Within r2SCAN, W₅Mo₇(100) [C2/m] (6.7 Å thick) (remark: doubtful) is found to have a density of states within about 0.2 eV of the Fermi energy of 0.764 states/eV per atom.
Within PBEsol, the (11-20) surface of delafossite PdCoO2 [R-3m] (4.2 Å film) is found to have a density of states within about 0.2 eV of the Fermi energy of 0.827 states/eV per atom, a spin polarization near the Fermi level of -32.73 % and a maximum local spin moment of 1.534 Bohr magnetons.
Ti2CSb [P63/mmc] was studied in LDA, where its density of states within about 0.2 eV of the Fermi energy equals 0.702 states/eV per atom.
YZrGe(100) [P4/nmm] (8.3 Å thick) was studied in r2SCAN+SOC, where its density of states within about 0.2 eV of the Fermi energy equals 0.983 states/eV per atom.